Crystal & System & Method & Remark & Result \\
\hline
bare AlN(10-10) & surface Al atom (bonded to 3 N, and to F of the adsorbate; 0.2 Å below the adsorbate-free surface's top heavy atom; one of 2 alike) beside intact adsorbed hexafluoroacetylacetone (enol), coverage 1.08 per nm² & HSE06 ΔSCF on r²SCAN+rVV10 geometries & its lab check passed, but had no case like this; its calibration, in a metal, may not carry over; at best metastable, as a reacted form is lower & Al 2p3/2 BE (vs. E_vac of the adsorbate-free surface, one-point calibration to experiment) 78.24 eV \\
bare Al(111) & surface Al atom (bonded to 5 Al, and to C and Zn of the adsorbate; 0.6 Å above the adsorbate-free surface's top heavy atom) beside the adsorbed product of the step ZnEt* → Zn* + Et* (earlier: ZnEt2 dissociates at its bond to Et), coverage 0.91 per nm² & r²SCAN ΔSCF on r²SCAN+rVV10 geometries & its lab check passed, but had no case like this; the product may have lower forms & Al 2p3/2 BE (vs. E_F, one-point calibration to experiment) 72.48 eV; Al 2p3/2 binding energy shift relative to the substrate peak -0.17 eV; Al 2p3/2 core-level shift excluding final-state screening, relative to the same line of the substrate -0.27 eV; Al 2p3/2 core-level shift from the substrate line (final-state part only) 0.10 eV \\
amorphous Al2O3 surface with OH at an areal density of 7.2 nm⁻² & surface Al atom (bonded to 5 O, and to O of the adsorbate; 1.9 Å below the adsorbate-free surface's top heavy atom) beside intact adsorbed Hf(OEt)4, adsorbed at an areal density of 0.45/nm² & HSE06 ΔSCF on r²SCAN+rVV10 geometries & its lab check passed, but had no case like this; one small patch, and a learned potential made the glass; the surface is metastable, as it has a lower form; its calibration, in a metal, may not carry over; a bond of the surface opens & Al 2p3/2 BE (vs. E_vac of the adsorbate-free surface, one-point calibration to experiment) 79.34 eV \\